Calculated properties

1. Al4PAs3 in Pmm2, no. 25, -0.8% biaxial strain in the (001) plane: PBEsol+D3(BJ) (remark: doubtful) reciprocal of the direction-averaged inverse hole effective mass 0.270 m_0